When a sheet of brucite H2MgO2 (P-3m1) (1 layer) is calculated with vdW-DF-cx, the ionization energy is 4.5 eV.
We ran PBE on a slab cut parallel to the (110) plane of HgMgS₂ (film thickness ~11 Å, {100}-oriented with respect to the parent cubic axes, Be in place of the outermost Hg) and found that its electron affinity is 5.0 eV.
When Co₂Ni₄P₃ (Amm2) is calculated with PBE, the density is 7.533 g/cm³, the mean distance to the nearest neighbour is 2.231 Å, the lattice constant a is 3.292 Å, the lattice constant b is 10.25 Å, the lattice constant c is 5.820 Å and the mean distance from Ni to its 4 nearest neighbours is 2.284 Å.
When the (001) MoPt2-type VNi₂ surface (7.5 Å slab) is calculated with r2SCAN, the work function is 4.9 eV.
We ran r2SCAN on the (10-10) surface of Nb2AlC MAX phase (P63/mmc) (10.7 Å film) and found that its surface energy is 3.0 J/m².
When the (11-20) surface of WN2 (P63/mmc) (8.7 Å film) is calculated with PBEsol, the mean distance to the nearest neighbour is 1.586 Å, the distance between the film's outermost nuclei is 7.229 Å and the shortest distance between two atoms is 1.320 Å.
We ran PBEsol on the (001) SnSi₃ surface (Cmcm) (H-terminated 6.0 Å slab) and found that its calculated band gap is 1.4 eV.
When CsKPdCl₄ (Imma) is calculated with PET-OMAD-S (machine-learned potential), the formation energy is -1.4 eV per atom.
When Ti₂NbN₃ (Immm) is calculated with PBEsol, the volume is 10 Å³ per atom.
When aluminum-site zinc (Zn_Al) (next to 3 As and 1 Sb) in Al₂AsSb (R3m) (site fraction 1/16) is calculated with mBJ, the calculated widest gap near the Fermi level is 1.443 eV and the calculated gap between filled and empty levels is 0.000 eV.
We ran PBEsol on the (001) surface of TiGeSi (C2/c) (6.5 Å film) and found that its density of states within about 0.2 eV of the Fermi level is 0.995 states/eV per atom.
When the (110) surface of B2 IrAl (Pm-3m) (6.3 Å film) is calculated with PBE (remark: doubtful: it includes the strain energy of another functional's geometry), the surface energy is 2.1 J/m².